amorphous SiO2 with a methylated surface, used as a model of SiOCH, having 2.8 Si-CH3 and 1.4 OH per square nanometer, reaction O-H* + SiMe2(NMe2)2 → O-SiMe2(NMe2)* + HNMe2 (SiMe2(NMe2)2 = bis(dimethylamino)dimethylsilane), 1.45 nm² surface unit cell
functional: optB88-vdW//r²SCAN+rVV10
remark: r2SCAN+rVV10 missed its lab check on barriers; one patch of a glass that a learned potential made; the slab may have a lower form
reaction barrier from the adsorbed state: 0.52 eV
transition-state level, with the zero of energy at the separated reactants: -0.58 eV

(2×1)-reconstructed Si(100) with OH/H-capped dimers (one of each per dimer), every OH on the same side of the row, etch step (*Si)2(*SiH)Si(OH) + HCl(g) → (*Si)2(*SiH)SiCl + H2O(g) (HCl replacing OH), surface unit cell of 1.18 nm²
functional: r²SCAN+rVV10
remark: this method missed its lab check on barriers
energy barrier from the adsorbed state: 0.59 eV
relative energy of the transition state, with the separated reactants as zero: 0.06 eV
reverse barrier height referenced to the adsorbed products: 0.74 eV

beta-Si3N4 (0001) surface, 6.0 NH2/nm² + 6.0 NH/nm², reaction N-H* + SiH3(NiPr2) → N-SiH3* + HNiPr2 (first ligand exchange), surface cell area 1.50 nm²
functional: RPBE//r²SCAN+rVV10
remark: r2SCAN+rVV10 missed its lab check on barriers
energy barrier measured from the adsorbed state: 1.68 eV
ΔE‡ measured from the infinitely separated reactants: 2.08 eV
Eb,rev referenced to the adsorbed products: 1.94 eV
Ea,overall incl. desorption (largest energy increase from any state to a later one): 2.08 eV

dimerized Si0.5Ge0.5(100)-2×1 with one H adsorbed at each end of every dimer, reaction Si-H* + GaMe3 → Si-GaMe2* + CH4 (ligand exchange on a hydrogen-ended surface), surface cell area 1.22 nm²
functional: HSE06-D3(BJ)//r²SCAN+rVV10
remark: not checked against measurements; one random arrangement of the alloy
energy barrier measured from the adsorbed state: 1.10 eV
ΔE‡ measured from the infinitely separated reactants: 0.50 eV
Eb,rev referenced to the adsorbed products: 1.77 eV
Ea,overall incl. desorption (largest energy increase from any state to a later one): 1.10 eV